First-principles data

Q: What does optB86b-vdW on r²SCAN geometries give for dissolved Pd in HfC (Fm-3m) (rich limits set by the pure elements or spontaneous vacancies, ignoring other compounds) (remark: the same calculation in r2SCAN missed its lab check; this route is in doubt)?
A: The Hf-rich equilibrium activation enthalpy of diffusion via V_Hf, with its most stable site as the zero of energy is 13.86 eV and the activation energy for Hf-vacancy-mediated diffusion at equilibrium under C-rich conditions, referenced to the most stable site is 10.32 eV.

Task: estimate the PBEsol on HSE06 geometries result for iron at the silicon position in 3C-silicon carbide (No. 216) (3C polytype, charge +1, spin 1/2, about D2d symmetry, nucleus: Si with 4 C at 1.88 to 1.91 Å, 3.1 Å from the atom with the most spin, mean of 8 alike) (remark: the ground state is unsure; may be spin-contaminated; not a gapped ground state in this method).
Answer: Voronoi atomic spin population ρ 0.005 electrons

Q: What does r2SCAN give for an O atom (bonded to 2 In and 1 Zn; 2.61 Å from the defect) at interstitial H (charge -1; as H on metal; nearest metals Zn at 1.7 Å, In at 1.9 Å, In at 3.1 Å, Zn at 3.2 Å and In at 3.2 Å) in amorphous mixed oxide of indium, gallium and zinc in the atomic proportions 4:1:1 (remark: such values missed their lab check; a learned potential made the glass; usually not the lowest form at this charge)?
A: The ¹⁷O quadrupole coupling C_Q (eQV_zz/h) is 5.87 MHz and the electric-field-gradient (EFG) asymmetry η is 0.56.

Task: estimate the r²SCAN on HSE06 geometries result for a substitutional mercury atom in diamond-cubic germanium (at the measured lattice, charge -1, spin 1/2, about Cs symmetry, nucleus: Ge with 3 Ge at 2.42 to 2.43 Å and 1 Hg at 2.50 Å, 4.13 Å from the atom with the most spin) (remark: probably depends on the cell's size; sensitive to the k-mesh).
Answer: Voronoi atomic spin population ρ 0.003 electrons

Q: What does rev-vdW-DF2//r²SCAN+rVV10 give for the etch step (*N)3Si(NH2) + HF(g) + NH3(g) → (*N)2SiF(NH2) + *NH + NH3(g) (HF breaking the Si-N back bond, with NH3 as the proton's relay) on amorphous Si3N4 with NH2 and NH surface densities of 4.3 and 4.3 nm⁻² (at the Si that starts bonded to N at 1.73, N at 1.73, N at 1.79 and N at 1.79 Å, whose 1.79 Å bond breaks, 1.16 nm² cell) (remark: not checked against measurements; a better way to the gas may need less; its edge-sharing tetrahedra may be unusually reactive; one patch of a glass that a learned potential made; one site of one small amorphous model; other bonds change too; the product has a lower form; the surface is metastable, as it has a lower form)?
A: The E_des of the gaseous product is 0.30 eV.

Task: estimate the rev-vdW-DF2 result for crystalline Mo(tBuC5H4)2H2 (molecular crystal, space group P-1, 2 formula units per primitive cell) (remark: this method missed its lab check on differences between like compounds; this functional's sublimation energies depend on the pseudopotentials).
Answer: enthalpy of sublimation at 298 K 116.1 kJ/mol

Q: What does RPBE give for a single Cu adatom on Al(111) with 0.25 ML Pb substituted into the top layer (remark: not checked against measurements; the adatom is metastable, as it's lower once it enters or rearranges the surface; the added element's arrangement is assumed)?
A: The lowest hopping diffusion barrier is 0.642 eV and the adatom–surface atom exchange barrier, E_ex is 0.457 eV.

Q: What does HISS give for Na on Ga's site in beta-Ga2O3 (C2/m) (on the Ga site with 6 O neighbours at a mean 2.00 Å, net spin 1 μB at charge -1 and 0 μB at charge -2) (remark: such values missed their lab check)?
A: The reorganization energy in charge state -1, from the optimized geometry of charge state -2 is 1.35 eV, the S_HR in charge state -1, from the geometry of charge state -2 is 36, the effective mode energy in charge state -1, one-dimensional -1/-2 configuration coordinate is 32 meV, the reorganization energy in charge state -2, from the optimized geometry of charge state -1 is 1.48 eV, the S_HR in charge state -2, from the geometry of charge state -1 is 35 and the effective mode energy in charge state -2, one-dimensional -1/-2 configuration coordinate is 38 meV.

Task: estimate the r2SCAN result for interstitial Al in α-Al2O3 (R-3c) (net spin 1 μB at charge 0 and 0 μB at charge -1, in a metastable form at charge -1) (remark: from an extrapolated curve; such values missed their lab check).
Answer: reorganization energy in charge state -1, from the optimized geometry of charge state 0 1.38 eV and S_HR in charge state -1, from the geometry of charge state 0 25

Task: estimate the HSE06 result for W_Ga with an additional H near the a-SiO2/a-InGaZnO4 interface, model 2 (1.8 Å into the amorphous InGaZnO4 from interface 1) (remark: one site in one model; includes a wider rearrangement of the stack; an unsure charge correction; the passivant doesn't stay bonded at the defect; not checked against measurements).
Answer: reaction energy for defect passivation using H2 molecules as source or sink of atoms, Fermi level at the middle of the amorphous InGaZnO4 band gap (exothermic negative) -1.49 eV

Task: estimate the r²SCAN-D4//ωB97X-D3(BJ) result for the gas-phase protolysis Ti(N(CH3)2)2Cl2 + CH3OH → Ti(N(CH3)2)2(CH3O)Cl + HCl (remark: the same calculation in ωB97M-V missed its lab check on activation energies; the saddle lies below the separated products).
Answer: enthalpic barrier at 298 K from infinitely separated reactants along the singlet reaction path 1.9 kJ/mol

Task: estimate the harmonic transition-state theory on optB88-vdW//rev-vdW-DF2 result for the reaction Co(EtCp)2* + H* → Co(EtCp)* + EtCpH* on Co/Si-terminated CoSi2(110) (EtCpH: 1-ethylcyclopentadiene) (remark: the same calculation in rev-vdW-DF2 missed its lab check on barriers; DFT didn't follow the whole path).
Answer: log10 of the forward rate constant in s⁻¹ at 200 °C, per site at unit coverages -4.1, log10 of the forward rate constant in s⁻¹ at 300 °C, per site at unit coverages -1.1, log10 of the forward rate constant in s⁻¹ at 400 °C, per site at unit coverages 0.9 and log10 of the reverse rate constant in s⁻¹ at 300 °C, per site at unit coverages -14.2

Task: estimate the LAK on r²SCAN geometries result for an O atom (bonded to 3 Ga; 3.68 Å from the defect) at an O vacancy with one H 2.9 Å away (charge -1; as H on metal; the missing O was bonded to 4 Ga; the metals nearest to the vacant site are Ga at 1.4 Å, Ga at 1.5 Å, Ga at 2.4 Å, Ga at 3.5 Å and Ga at 3.8 Å) in amorphous In-Ga oxide (In:Ga = 1:5) (remark: such values missed their lab check; a learned potential made the glass; metals trap two of the electrons, and in HSE06 such forms are almost never as stable as charge +1).
Answer: ¹⁷O quadrupole coupling C_Q (eQV_zz/h) 6.25 MHz

Q: What does HSE06 give for a pair made of scandium at the hafnium position and hydrogen in an interstitial position in HfZrO4 (HZO) (No. 7) (polar orthorhombic phase, Hf and Zr in alternate (001) planes, charge -1, spin 1/2, about C1 symmetry, nucleus: O with 2 Hf at 2.11 to 2.27 Å and 2 Zr at 2.14 to 2.23 Å, 2.23 Å from the atom with the most spin) (remark: this charge is never the stable one; the sign means little, as η is near 1)?
A: The eQV_zz/h at the ¹⁷O nucleus is -1.15 MHz and the EFG asymmetry (V_xx − V_yy)/V_zz is 0.98.

Q: What does r²SCAN+rVV10 give for the reaction Ge-Se + H2 → Ge-H + H-Se of one molecule with one Ge-Se bond in a-GeSe2 (at one 2.36 Å bond picked as typical, with the attacked Ge bonded to 4 Se, and the leaving Se to 2 Ge at an angle of 102° to the bond) (remark: a learned potential made the glass)?
A: The ZPE correction to the energy of the unreacted molecule next to the bond (relative to the free gas and bare glass) is 0.09 eV, the zero-point energy (ZPE) contribution to the transition state energy, referenced to the isolated molecule and the empty glass is 0.06 eV and the ZPE correction to the reaction energy (from the gas-phase molecule and pristine glass) is 0.13 eV.

Task: estimate the r²SCAN-D4/SMD//B3LYP-D4 result for OH⁻-mediated Si–Ge bond scission in the SiGe model cluster SiH(GeH3)(SiH3)-GeH3 in water (3 further explicit waters, etchant at 1 mol/L, associative path) (remark: this method missed its lab check).
Answer: Gibbs free energy of the reactant complex relative to the separated reactants at 25 °C 28.3 kJ/mol, G(TS1) − G(separated reactants) for Si–O formation at 25 °C 52.2 kJ/mol, Gibbs energy change from the separated reactants to the first intermediate (adduct) at 25 °C 30.1 kJ/mol, relative Gibbs energy ΔG of INT2 (bond cleaved, incoming group bound to the central atom, 25 °C, separated reactants as zero) 26.9 kJ/mol, G(TS3, H transfer) − G(isolated reactants) at 25 °C 23.9 kJ/mol and G_rel of the product complex (25 °C, reference: infinitely separated reactants) -40.5 kJ/mol